- aqueous cleavage of the Si-O bond of Si(OH)-O at a bridgehead of the cage Si(OSiH2O)3SiH (a cluster model of SiO2) by water, microsolvated by 3 additional waters, in pure water, associative channel, not the lowest located: r2SCAN-D4/SMD//B3LYP-D4 (remark: this method missed its lab check; rough, as a constrained structure stands in for a saddle) overall free-energy barrier ΔG‡ (25 °C, largest climb from the reactants or any earlier minimum) 81.3 kJ/mol
- isolated zirconium adatom on Ru(0001) at full hydrogen coverage of the fcc hollows: r2SCAN+rVV10 minimum adatom–H distance at the TS of the lowest-barrier hop 2.12 Å, z_TS − z_top(clean) for the lowest-barrier hop 0.93 Å, Bader charge at the saddle point of the lowest-barrier hop 1.50 e, absolute Hirshfeld spin moment of the adatom at the saddle point of the easiest hop 0.00 μB
- Si, defect pair of Al at a substitutional site and interstitial O (Al(Si)–O(i)), N↑ − N↓ equivalent to 1 μB at q = 0 and 0 μB at q = -1: DD-r2SCAN (remark: one charge is never the lowest (negative U)) (-/0) thermodynamic transition level above the valence band edge 0.20 eV, (-/0) thermodynamic transition level below the conduction band edge 0.95 eV
- monoclinic HfO2 [P21/c], S on O's site next to Sr on Hf's site, charge -1, spin 1/2, on the O site with 3 Hf at a mean 2.08 Å, about C1 symmetry, nucleus: Hf with 6 O at 2.02 to 2.21 Å and 1 S at 2.49 Å, 2.49 Å from the atom with the most spin: r2SCAN on HSE06 geometries (remark: this charge is never the stable one; the isotropic part lacks core polarization) ¹⁷⁷Hf isotropic hyperfine parameter a_iso -15.2 MHz, axial part (A∥ − A_iso)/2 of the ¹⁷⁷Hf hyperfine tensor -0.78 MHz
- second intermediate in the aqueous cleavage of the Hf-N bond of Hf(OH)3-NHHf(OH)3 (a cluster model of the oxidised surface of a nitride of Hf) by H3PO4, 3 further explicit waters, etchant at 1 mol/L, a path on which the metal first binds the new group; at this point: with the bond whole and a new group other than water on the metal: B3LYP-D4/C-PCM Hf–N distance to the leaving group 2.222 Å
- individual V atom on a free-standing 1H-WSe2 membrane with a hole of one W atom and the six Se atoms bonded to it: r2SCAN+rVV10 (remark: this method missed its lab check; includes a lasting relaxation of the sheet; the empty opening is metastable) E_sheet + E_free atom − E_sheet+atom at the most stable site 6.53 eV, energy at the top of the pass-through barrier, relative to the atom far from the sheet -5.54 eV, energy at the most stable site relative to bulk V -1.62 eV, energy change on moving one V atom from the bulk to the transition state for crossing the sheet -0.63 eV, relative energy of the deepest site (zero: adatom on pristine sheet) -4.98 eV, energy at the top of the pass-through path measured from the adatom state on the pristine monolayer -4.00 eV
- gas-phase reaction WCl5 + PH3 → W(PH2)Cl4 + HCl: transition-state theory with Eckart tunneling on ωB97M-V//ωB97X-D3(BJ) (remark: this method missed its lab check on rates; strong spin-orbit coupling is left out) decadic logarithm of the reaction rate constant in cm³ per molecule per second at 100 °C in the high-pressure limit -23.8, decadic logarithm of the reaction rate constant in cm³ per molecule per second at 200 °C in the high-pressure limit -21.6, decadic logarithm of the reaction rate constant in cm³ per molecule per second at 300 °C in the high-pressure limit -20.1, decadic logarithm of the reaction rate constant in cm³ per molecule per second at 400 °C in the high-pressure limit -19.1
- amorphous 1:2:1 indium-gallium-zinc oxide, O atom (bonded to 1 In, 1 Ga and 1 Zn; 3.94 Å from the defect) at an O vacancy with two H 2.2 and 4.7 Å away (charge +2; as one H on metal and a hydroxyl; the missing O was bonded to 2 In, 1 Ga and 1 Zn; the metals nearest to the vacant site are Zn at 2.0 Å, Ga at 2.1 Å, In at 2.5 Å, In at 2.9 Å and Ga at 3.2 Å): r2SCAN meta-GGA (remark: not checked against measurements; a learned potential made the glass; without the cell's charged background, about 0.2 eV higher per unit of positive charge; with the core hole its sign may differ) initial-state O 1s core-level shift (CLS) from the mean O binding energy in the defect-free film -0.13 eV, O 1s BE shift (initial state only, same atom, defective minus pristine) -0.21 eV
- adsorbate-free Ir(111), Si atom (in a molecule with no bond to the surface; bonded to N and 3 C; one of 2 alike) of intact adsorbed SiMe3(NHSiMe3), areal coverage of 0.98 per square nanometer: PBEsol ΔSCF on r2SCAN+rVV10 geometries (remark: not checked against measurements; at best metastable, as a reacted form is lower) core-level Si 2p3/2 binding-energy shift (relative to Si bonded to N and 3 C in gaseous SiMe3(NHSiMe3), after adding the adsorbate-free surface's work function) -0.59 eV
- rutile GeO2 [P42/mnm], interstitial Al (Al(i)), defects of charge +3 at 1×10²⁰ cm⁻³, no scattering by free electrons or holes, mean over crystal directions: HSE06 (partly with r2SCAN force constants) + T-matrix and Boltzmann transport (remark: the same calculation in r2SCAN missed its lab check on dopants that give free carriers; the defect's scattering is probably a little low) lattice thermal conductivity (LTC) at T = 200 K 45.9 W/m·K, lattice thermal conductivity (LTC) at T = 400 K 24.6 W/m·K, lattice thermal conductivity (LTC) at T = 600 K 17.3 W/m·K
- OH adsorbed on C6H6-precovered Mo(110) with 1.7 C6H6 per nm², slab cell with a surface area of 1.75 nm²: RPBE//rev-vdW-DF2 (remark: the same calculation in rev-vdW-DF2 missed its lab check on clean surfaces) ΔE_f [H2O(g)/H2(g) reference] -0.66 eV
- Si2CN4 [Aea2], Bi on Si's site: DD-RSH-CAM nearest-neighbour Bi–N distance, charge state +1 2.02 Å, off-center distance of the Bi dopant, charge state +1 0.26 Å, nearest-neighbour Bi–N distance, charge state 0 2.11 Å, off-center distance of the Bi dopant, charge state 0 0.62 Å, nearest-neighbour Bi–N distance, charge state -1 2.17 Å, off-center distance of the Bi dopant, charge state -1 0.71 Å
- gaseous Ni(vtms)(CO)3, name: tricarbonyl(vinyltrimethylsilane)nickel: binary-encounter-Bethe (BEB) theory on G0W0 levels//ωB97X-D3(BJ) (remark: not checked against measurements) peak total electron-impact ionisation cross-section 30.8 Å², electron energy at the ionization cross section maximum 84 eV
- the gas-phase protolysis Sn(CH3)2F2 + HF → Sn(CH3)F3 + CH4: CCSD(T)//ωB97X-D3(BJ) (remark: the same calculation in ωB97M-V missed its lab check on activation energies; its basis overbinds saddles with such heavy atoms, so the barrier is probably too low) ΔH‡(298 K) relative to separated reactants on the singlet surface 102.3 kJ/mol
- gas-phase proton-transfer ligand exchange between CoCl2 and (CH3)3CNH2 forming Co((CH3)3CNH)Cl + HCl: PBE0-D3(BJ)//ωB97X-D3(BJ) (remark: the same calculation in ωB97M-V missed its lab check on transition metals' reaction enthalpies) heat of reaction ΔH at 298 K 74.3 kJ/mol
- centrosymmetric tetragonal P42/nmc HfO2 with Se on 3.12% of the anion positions, Hf32O62Se2 supercell, cell shape and volume relaxed to zero stress: r2SCAN meta-GGA (remark: the same calculation in r2SCAN+rVV10 missed its lab check; the tetragonal cell is distorted, and is tetragonal only on average) energy referenced to the polar Pca21 structure 33.2 meV per formula unit
- clean (010) surface of β-Ga2O3, Cl atom (in CH3AlCl; bonded to Al, and to Ga of the surface) of reacted AlMe2Cl (split into CH3AlCl (on Ga and O) and CH3 (on Ga)), areal coverage of 0.73 per square nanometer: r2SCAN+rVV10 (remark: the surface is metastable, as it has a lower form; other products may be lower) chlorine–aluminum bond length 2.25 Å, interatomic distance of the Cl-Ga bond (adsorbate to substrate) 2.36 Å, height along the surface normal, measured from the adsorbate-free slab's topmost heavy atom 1.8 Å
- hydroxylated α-Al2O3(0001), with 15.3 bridging OH per nm², band of the Si-O stretch of O bonded to two Al and Si (mixed with the bend of OH bonded to two Al; skeletal bend at Si bonded to three C and O; one mode per cell) at the reacting site before the step O-SiMe3* + TiCl4 → O-TiCl3* + SiMe3Cl (earlier: SiMe3(NMe2) binds at O-H and loses NMe2 as HNMe2), 1.4 nm² cell: r2SCAN+rVV10 (remark: such values missed their lab check in r2SCAN+rVV10) vibrational frequency in the harmonic approximation 936 cm⁻¹
- Ti(OiPr)4 adsorbed on bare Al(111), undissociated, 0.69 molecules/nm²: r2SCAN+rVV10 change in work function on adsorption (ΔΦ) -1.05 eV
- CdF2 bulk [Fm-3m], etch reaction CdF2(s) + 2 HCOOH(g) → Cd(HCOO)2(g) + 2 HF(g): r2SCAN+rVV10 energy change of the overall reaction per etched atom 2.45 eV
- the gas-phase oxidative addition Mo(CH2CHCH2)Cp(CO) + CH4 → MoH(CH2CHCH2)(CH3)Cp(CO): r2SCAN-D4//ωB97X-D3(BJ) (remark: the same calculation in ωB97M-V missed its lab check on transition metals' reaction enthalpies; the path may end in a higher isomer of the product) heat of reaction ΔH at 298 K -9.9 kJ/mol
- AlN(000-1) surface with hydrogen adatoms, reaction GaH(g) + H* → GaH2* (insertion in a surface bond) at a surface N atom, 0.75 ML H coverage, 1.00 nm² surface cell: r2SCAN+rVV10 (remark: not checked against measurements) ΔE_ads before reaction (negative if bound) -1.57 eV, overall reaction energy, from the separated reactants to the product -1.82 eV
- rutile TiO2, substitutional Mo impurity at the Ti site (MoTi), charge 0, spin 1, about C2h symmetry, nucleus: Ti with 6 O at 1.89 to 2.00 Å, 2.97 Å from the atom with the most spin, mean of 2 alike: DD-PBE0 on HSE06 geometries (remark: not checked against measurements) ⁴⁷Ti QCC 17.0 MHz
- WSe2 [P63/mmc], 2H, (0001)[1-100] shear, all other stress components relaxed: r2SCAN+rVV10 (remark: not checked against measurements) engineering shear strain γ_m corresponding to the stress maximum 5.2 %